Simulation summary

Ta₃W₂Ru in Cmm2, orthorhombic by MACE-MPA-0 (machine-learned potential) => Hill shear modulus 91.19 GPa, aggregate Young's modulus Y (VRH) 245.4 GPa, Poisson's ratio (Hill) 0.346, longitudinal wave velocity of the polycrystalline aggregate 4.809 km s⁻¹, transverse wave speed c_T in a polycrystalline solid 2.335 km s⁻¹, θ_D from the mean sound velocity 305.4 K
Hg₄SSe₂Te in R3m, rhombohedral by Stillinger-Weber (force field) => stiffness matrix element C44 16.49 GPa, Poisson's ratio (Hill) 0.348, longitudinal wave velocity of the polycrystalline aggregate 3.013 km s⁻¹, transverse wave speed c_T in a polycrystalline solid 1.454 km s⁻¹, θ_D from the mean sound velocity 159.2 K